Q: What does harmonic transition-state theory on r2SCAN+rVV10//rev-vdW-DF2 give for the reaction Ru(C2H5)Cp(CO)2* → Ru(C2H5)(CO)2* + (Cp)* on Ru(0001) precovered with 7.5 NH per nm² (1.59 nm² cell) (remark: the same calculation in rev-vdW-DF2 missed its lab check on clean surfaces' barriers; may be too fast, as any rise to the separated fragments isn't counted)?
A: The log10 k_fwd (s⁻¹) at 200 °C is -5.5, the log10 k_fwd (s⁻¹) at 300 °C is -1.9, the log10 k_fwd (s⁻¹) at 400 °C is 0.6 and the log10 of the unblocked reaction probability per gas-surface encounter at 300 °C (no blocking by the layer) is -0.3.

Q: What does ωB97M-V//ωB97X-D3(BJ) give for the gas-phase dissociative electron attachment e⁻ + InMe(hfac) → In(hfac)⁻ + CH3 (hfac: hexafluoroacetylacetonato) (remark: not checked against measurements)?
A: The thermochemical threshold at 0 K is -0.88 eV.

Q: What does optB88-vdW//rev-vdW-DF2 give for AlI* + H* → Al* + HI* on the Cu(111) surface (remark: the same calculation in rev-vdW-DF2 missed its lab check; no saddle, and the path may rise further; the top lies below the separated reactants or products)?
A: The barrier along the proposed path, relative to the separately adsorbed reactants is 1.76 eV.

Q: What does RPBE//rev-vdW-DF2 give for the reaction 9 Mo(s) + Al(CH3)3(g) → Mo3Al(s) + 3 Mo2C(s) + 9/2 H2(g) (remark: this method missed its lab check, putting depositions too far uphill)?
A: The electronic reaction energy ΔE_r is -0.38 eV, the Gibbs free energy change at 200 °C for gaseous reactants and products each at 1 bar is -2.64 eV, the Gibbs free energy change at 300 °C for gaseous reactants and products each at 1 bar is -2.94 eV and the Gibbs free energy change at 400 °C for gaseous reactants and products each at 1 bar is -3.25 eV.

Q: What does r2SCAN with semicore states give for an O atom (bonded to 2 In and 1 Ga at 1.89 to 2.16 Å) in amorphous In-Ga-Zn oxide (In:Ga:Zn = 1:4:1) (defect-free, quenched sample 2) (remark: such values missed their lab check; a learned potential made the glass)?
A: The C_Q(¹⁷O) is 5.27 MHz.

Task: estimate the r2SCAN-D4//ωB97X-D3(BJ) result for the reaction BCl(OH₂)(g) → BCl(g) + H₂O(g) (remark: not checked against measurements).
Answer: dissociation energy at 0 K 0.12 eV

Task: estimate the CCSD(T)//PBE0-D3(BJ) result for the gas-phase reaction Ir(iPr-amd)(CO)2 + H2 → IrH(CO)2 + HiPr-amd (iPr-amd: N,N'-diisopropylacetamidinato) (remark: not checked against measurements; the saddle lies below the separated products; oxidative addition wasn't searched).
Answer: ΔH‡ (298 K), one step, relative to separated reactants 100.1 kJ mol⁻¹

Q: What does HSE give for substitutional Ru in diamond-cubic Ge (net spin 0 μB at charge 0 and 1 μB at charge -1) (remark: such values missed their lab check)?
A: The emission bandwidth at 0 K for hole capture by a center of charge -1 is 0.08 eV.

Task: estimate the r2SCAN+rVV10 result for Co_5 on one layer of hexagonal BN (h-BN) (lowest flat-lying form) (remark: the flat form may be barely stable, or a saddle; the flat form isn't level).
Answer: minimum Co–Co distance within the cluster 2.27 Å, min. distance to a surface nitrogen atom 2.18 Å, net atomic charge summed over the cluster, Bader method 0.16 e, net Hirshfeld spin moment of the cluster 10.9 μ_B and cluster–support adhesion energy, E_adh (gas-phase cluster fixed in the adsorbed geometry as reference, positive for binding) 1.35 eV

Q: What does scalar-relativistic r2SCAN give for the isolated neutral Cl–Fe diatomic system (lowest electronic state found)?
A: The HOMO energy at 0.5 Å is -4.61 eV, the HOMO energy at 0.6 Å is -5.38 eV, the HOMO energy at 0.7 Å is -5.29 eV, the HOMO energy at 0.8 Å is -4.87 eV, the HOMO energy at 0.9 Å is -4.54 eV and the HOMO energy at 1 Å is -5.10 eV.

Q: What does r2SCAN-D4//ωB97X-D3(BJ) give for the ionizing collision of an electron with a free Se(CF₃)Cl molecule producing Se(CF₃) + Cl⁺ + 2e (remark: not checked against measurements)?
A: The thermochemical threshold at 0 K is 15.66 eV.

Task: estimate the r2SCAN + T-matrix and Boltzmann transport result for Au at the Sn position in tetragonal rutile SnO₂ (charge +1, no free-carrier scattering, 1e20 defects/cm³) (remark: this method missed its lab check on dopants that give free carriers; the defect's scattering is probably a little low).
Answer: average phonon-defect relaxation rate 1/τ at 1.5 THz, force-constant change only 0.49 ns⁻¹, average phonon-defect relaxation rate 1/τ at 2 THz, force-constant change only 1.6 ns⁻¹, average phonon-defect relaxation rate 1/τ at 3 THz, force-constant change only 15 ns⁻¹, average phonon-defect relaxation rate 1/τ at 4 THz, force-constant change only 45 ns⁻¹, average phonon-defect relaxation rate 1/τ at 6 THz, force-constant change only 48 ns⁻¹ and average phonon-defect relaxation rate 1/τ at 8 THz, force-constant change only 63 ns⁻¹

Task: estimate the ωB97X-D3(BJ) result for gaseous ZrEtCl2 (name: dichloro(ethyl)zirconium).
Answer: r(Zr-C) (center to ligand) 2.186 Å, r(Zr-Cl) (center to ligand) 2.351 Å, angle subtended at Zr by C and Cl 113 deg and angle between two Zr–Cl bonds 125 deg

Q: What does r2SCAN ΔSCF on r2SCAN+rVV10 geometries give for a surface O atom (bonded to H and 2 Al, and to Al of the adsorbate; 0.1 Å above the adsorbate-free surface's top heavy atom; one of 2 alike) beside the adsorbed product of the step O-H* + AlCl3 → O-AlCl2* + HCl on hydroxylated α-Al₂O₃(0001) (15.3 bridging OH/nm²) (coverage 0.73 per nm²) (remark: its lab check passed, but had no case like this; the product may have lower forms)?
A: The O 1s core-level binding energy (CLBE, from the surface's pre-adsorption vacuum level, aligned to one measured peak) is 536.60 eV, the O 1s core-level shift with respect to the substrate line is 2.36 eV, the O 1s initial-state shift vs. the substrate line is 1.75 eV and the final-state contribution to the O 1s core-level shift relative to the substrate peak is 0.61 eV.

Q: What does r2SCAN on HSE06 geometries give for an In vacancy in bixbyite In₂O₃ (space group Ia3̄, #206) (charge 0, spin 1/2, on the In site with 6 O at a mean 2.19 Å, about C2 symmetry, nucleus: In with 6 O at 2.11 to 2.22 Å, 4.83 Å from the atom with the most spin, mean of 2 alike)?
A: The e²Qq/h of ¹¹⁵In is -111 MHz and the spin density integrated over the atom's Voronoi cell is 0.001 electrons.

Q: What does rev-vdW-DF2 give for surface decomposition of SiBr₄* to SiBr₃* + Br* on the Si termination of tetragonal-phase MoSi₂(112) (remark: this method missed its lab check)?
A: The activation energy from the adsorbed reactant is 0.37 eV and the energy of the activated complex relative to the reactant in the gas phase is -0.17 eV.

Task: estimate the HSE06 on r2SCAN geometries result for an In atom (with a share of the trapped electrons; neighbours O at 2.14 and 2.33 Å; nearest metal Zn at 3.24 Å; 2.86 Å from the defect) at interstitial H (charge -1; as a hydroxyl; nearest metals Ga at 2.3 Å, In at 2.8 Å, In at 2.9 Å, In at 3.2 Å and In at 3.3 Å) in a-InGaZnO₄ (remark: such values missed their lab check, which had only other elements; a learned potential made the glass; it may ionize in a larger cell; metals trap two of the electrons, and in HSE06 such forms are almost never as stable as charge +1).
Answer: nuclear quadrupole interaction constant C_Q(¹¹⁵In) -377 MHz and η (EFG) 0.76

Q: What does transition-state theory on HSE06-D3(BJ)//r2SCAN+rVV10 give for the reaction N-H* + MoCl5 → N-MoCl4* + HCl at a full inhibitor layer of pivalic acid (bound by tBuCOOH + NH2* → C5H9O2* + NH3; 3.4 per nm²), less one molecule per cell, on amorphous Si₃N₄ with 4.3 NH₂ and 4.3 NH per 100 Å² of surface (1.16 nm² cell, gas at 10 Pa) (remark: not checked against measurements; from a constrained structure, not a true saddle; its edge-sharing tetrahedra may be unusually reactive; one patch of a glass that a learned potential made; the slab has a lower form; the true top may be higher; with estimated vibrations)?
A: The log₁₀ of the net reaction rate per surface site (s⁻¹) at 250 °C, side reactions ignored is 3.9, the log₁₀ of the net reaction rate per surface site (s⁻¹) at 400 °C, side reactions ignored is 3.5 and the log₁₀ of the net reaction rate per surface site (s⁻¹) at 550 °C, side reactions ignored is 2.8.

Q: What does GGA-PBEsol give for the C54 TiSi2(001) / 7 atomic planes of N-terminated rock-salt TaN(111) / C54 TiSi2(001) junction (listed from the bottom up, matched at 3:7:3 surface cells, strained by up to 0.4%, each crystal's close-packed rows turned from the last one's by 18° then 18°, with a the shortest axis and c the longest) (remark: the same calculation in r2SCAN missed its lab check; an idealized interface)?
A: The W_ad between TaN and the overlying TiSi₂ is 1.90 J/m².

Task: estimate the binary-encounter-Bethe (BEB) theory on Hartree-Fock orbitals with an ωB97M-V threshold result for gaseous CuCp (name: (cyclopentadienyl)copper) (remark: not checked against measurements; Hartree-Fock's electronic state may differ from DFT's).
Answer: total electron-impact ionization cross section at the peak 13.4 Å² and position of the maximum in the electron ionisation cross-section 86 eV

Task: estimate the ωB97X-D3(BJ) result for gaseous CdI⁺ (singlet, cation of: cadmium monoiodide).
Answer: Hirshfeld charge on Cd 0.92 e and Hirshfeld charge on I 0.08 e

Q: What does B2GP-PLYP-D3(BJ)//ωB97X-D3(BJ) give for the gas-phase dissociative ionization e⁻ + AsO2Br → AsOBr + O⁺ + 2 e⁻ (remark: not checked against measurements)?
A: The thermochemical threshold at 0 K is 16.48 eV.

Task: estimate the r²SCAN result for an H atom (neighbours Ga at 1.69 Å (which has 4 O), Ga at 1.93 Å (3 O), Ga at 2.06 Å (3 O); nearest O at 2.42 and 2.46 Å) at an O vacancy holding one H (charge 0; as H on metal; the missing O was bonded to 3 Ga; nearest metals Ga at 1.6 Å, Ga at 1.8 Å, Ga at 2.0 Å, Ga at 3.2 Å and Ga at 3.4 Å) in amorphous Ga2O3 (remark: not checked against measurements; a learned potential made the glass; this form is never the stable one in HSE06).
Answer: ¹H isotropic hyperfine coupling constant 147 MHz, smallest-magnitude eigenvalue of the ¹H hyperfine matrix 133 MHz, intermediate-magnitude principal value of the ¹H hyperfine tensor 135 MHz and strongest principal hyperfine coupling to the hydrogen-1 nucleus 171 MHz

Task: estimate the ωB97M-V/SMD//B3LYP-D4 result for Ge-Ge oxidation in Ge(SiH₃)₂(OH)-GeH₃ (SiGe model cluster) by H₂O₂(aq) (3 further explicit waters, etchant at 1 mol/L, one-step oxidation) (remark: this method missed its lab check).
Answer: ΔE_el(separated reactants → reactant complex) -37.9 kJ mol⁻¹ and electronic energy of the post-reactive complex measured from the reactants at infinite separation -411.0 kJ mol⁻¹

Task: estimate the PBEsol ΔSCF on r2SCAN+rVV10 geometries result for a surface O atom (bonded to H and Hf, and to Zr of the adsorbate; donating an H bond to O; level with the adsorbate-free surface's top heavy atom) beside intact adsorbed ZrCp(NMe2)3 on amorphous HfO₂ with a surface OH density of 6.7 nm⁻² (coverage 0.84 per nm²) (remark: its lab check passed, but had no case like this; one small patch, and a learned potential made the glass; a bond of the surface opens).
Answer: O 1s core-level binding energy (CLBE, from the surface's pre-adsorption vacuum level, aligned to one measured peak) 535.36 eV and O 1s core-level shift with respect to the substrate line 0.85 eV

Task: estimate the DD-r2SCAN result for interstitial H next to a Ge vacancy in rutile GeO₂ (in its lowest form at each charge) (remark: not checked against measurements).
Answer: relaxation volume for q = -2, E_F at the VBM 5.8 Å3 and ΔV_rel (q = -2, E_F = E_C) -10.9 Å3

Q: What does r2SCAN+rVV10 give for t-phase ZrO₂ (P42/nmc) doped with 3.12% Ta (cation-site basis) and 1.56% N (anion-site basis) (stress-free, one quasi-random Zr31TaO63N cell) (remark: not checked against measurements)?
A: The shortest cell edge in the pseudocubic setting is 5.080 Å, the intermediate pseudocubic lattice constant is 5.080 Å and the length of the longest pseudocubic cell edge is 5.203 Å.

Q: What does RPBE ΔSCF on r2SCAN+rVV10 geometries give for a surface Al atom (bonded to 6 Ru and 4 Al, and to Pt of the adsorbate; 0.2 Å below the adsorbate-free surface's top heavy atom; one of 2 alike) beside intact adsorbed Pt(MeCp)Me3 on RuAl(110) (clean surface) (coverage 1.00 per nm²) (remark: its lab check passed, but had no case like this; partly dissociated, with a bond stretched by over 18%; at best metastable, as a reacted form is lower)?
A: The Al 2p3/2 core-level shift with respect to the substrate line is 0.18 eV.

Task: estimate the r2SCAN ΔSCF on r2SCAN+rVV10 geometries result for an N atom (in a molecule with no bond to the surface; bonded to 2 C and Si) of intact adsorbed SiMe2(NMe2)2 on α-cristobalite SiO2(101) with 4.9 single silanols per nm² (coverage 0.61 per nm²) (remark: not checked against measurements).
Answer: N 1s photoemission peak shift on the binding-energy scale, taking N coordinated to 2 C and one Si in vapor-phase SiMe2(NMe2)2 as zero 0.28 eV, N 1s core-electron binding-energy shift excluding final-state effects, relative to N coordinated by 2 C and Si in gas-phase SiMe₂(NMe₂)₂ 0.88 eV and screening contribution to ΔBE(N 1s) relative to N bonded to 2 C and Si in gaseous (CH3)2Si[N(CH3)2]2 -0.60 eV

Task: estimate the r2SCAN + Boltzmann transport with a constant mean free path result for TaN (space group P-62m) (r2SCAN structure) (remark: not checked against measurements).
Answer: orbital contribution to the transverse MR ratio (3-axis avg., B·λ = 100 T·nm) 0.35 %, orbital contribution to the transverse MR ratio (3-axis avg., B·λ = 1000 T·nm) 23 %, orbital Δρ_∥/ρ_0 averaged over three axes at Bℓ = 100 T·nm 0.032 % and orbital Δρ_∥/ρ_0 averaged over three axes at Bℓ = 1000 T·nm 1.4 %

Q: What does r²SCAN give for the 12 O atoms (those within 4 Å of the defect) at an O vacancy (charge 0; the missing O was bonded to 2 In and 1 Ga; nearest metals Ga at 1.6 Å, In at 2.0 Å, In at 2.6 Å, In at 2.9 Å and In at 3.7 Å) in a-InGaO (In:Ga = 3:1) (remark: not checked against measurements; a learned potential made the glass)?
A: The mean initial-state O 1s core-level shift (CLS) in binding energy vs. the same atoms without the defect is -0.05 eV.

Q: What does transition-state theory with Eckart tunneling on ωB97M-V//ωB97X-D3(BJ) give for the gas-phase reaction MoO₂F₂ + CH₃OH → MoO₂(CH₃O)F + HF (remark: this method missed its lab check on rates)?
A: The high-pressure-limit log₁₀(reaction efficiency per collision) at 100 °C is -6.5, the high-pressure-limit log₁₀(reaction efficiency per collision) at 200 °C is -6.2, the high-pressure-limit log₁₀(reaction efficiency per collision) at 300 °C is -6.0 and the high-pressure-limit log₁₀(reaction efficiency per collision) at 400 °C is -5.9.